{"compound": "a free-standing (100) film of 6 cation layers cut from non-polar orthorhombic (Pbcn) HfO2", "system": "indexed on a 4.9 × 5.7 × 5.2 Å cell, at +1.5% biaxial strain, bare", "method": "HSE06 on r2SCAN+rVV10 geometries", "remark": "this method missed its lab check; the k-mesh can miss a band edge", "ionisation energy (from the bulk band edge, mean of both faces) [eV]": 8.86}
{"compound": "T-phase (P42/nmc) Hf0.5Zr0.5O2 (110) film with 2 layers of metal ions and vacuum on both sides", "system": "Miller indices referred to a 3.6 × 3.6 × 5.2 Å cell, alternating Hf and Zr planes, 2 H2O adsorbed per 26 Å² cell on each surface", "method": "HSE06 on r2SCAN+rVV10 geometries", "remark": "this method missed its lab check; sensitive to the arrangement of H; the k-mesh can miss a band edge", "ionisation energy (from the bulk band edge, mean of both faces) [eV]": 6.59}
{"compound": "a free-standing (100) film of 5 cation layers cut from polar orthorhombic (Pca21) ZrO2", "system": "polar axis c, bare", "method": "r2SCAN+rVV10", "remark": "the same calculation in HSE06 missed its lab check; it may have no barrier to the lower form; only metastable; the k-mesh can miss a band edge", "ionisation energy (from the bulk band edge, mean of both faces) [eV]": 7.76}
{"compound": "a free-standing (01-12) film of 4 cation layers cut from α (corundum, R-3c) Ga2O3", "system": "indexed on a 5.0 × 5.0 × 13.4 Å cell, bare", "method": "HSE06 on r2SCAN+rVV10 geometries", "remark": "not checked against measurements; the k-mesh can miss a band edge", "ionisation energy (mean of both faces) [eV]": 7.65, "electron affinity (mean of both faces) [eV]": 3.63, "calculated band gap (counting any surface states) [eV]": 4.01}
{"compound": "freestanding anatase (I41/amd) TiO2 (100) slab with 4 cation layers", "system": "without adsorbed species", "method": "r2SCAN+rVV10", "remark": "the same calculation in HSE06 missed its lab check; the k-mesh can miss a band edge", "ionisation energy (from the bulk band edge, mean of both faces) [eV]": 7.30}
{"compound": "substrate-free film with 4 layers of cations cut parallel to (-201) from a theta-phase Al2O3 crystal (C2/m)", "system": "orientation given in the axes of a 11.8 × 2.9 × 5.6 Å cell, both faces clean", "method": "r2SCAN+rVV10", "remark": "not checked against measurements; the film left that phase as it relaxed, and what it became depends on the search; the k-mesh can miss a band edge", "ionisation energy (mean of both faces) [eV]": 7.93, "electron affinity (mean of both faces) [eV]": 2.99, "calculated band gap (counting any surface states) [eV]": 4.94}
{"compound": "(11-20)-cut slab of B4 (wurtzite, P63mc) AlN with 8 cationic layers and vacuum on both sides", "system": "without adsorbed species", "method": "one-shot HSE06 on r2SCAN+rVV10 orbitals and geometries", "remark": "not checked against measurements; the k-mesh can miss a band edge", "ionisation energy (mean of both faces) [eV]": 6.67, "electron affinity (mean of both faces) [eV]": 2.29, "calculated band gap (counting any surface states) [eV]": 4.39}
{"compound": "T-phase (P42/nmc) HfO2 (101) film with 6 layers of metal ions and vacuum on both sides", "system": "indexed with a = 3.6 Å, b = 3.6 Å, c = 5.2 Å, no adsorbates, Y-doped in the first cation layer, 2 Y on Hf sites and 1 O vacancy per 45 Å² cell", "method": "one-shot HSE06 on r2SCAN+rVV10 orbitals and geometries", "remark": "not checked against measurements; the doped film is only metastable; the k-mesh can miss a band edge", "ionisation energy (face near the dopants) [eV]": 7.71, "ionisation energy (far face) [eV]": 7.82, "electron affinity (face near the dopants) [eV]": 1.99, "electron affinity (far face) [eV]": 2.11, "calculated band gap (counting any surface states) [eV]": 5.72}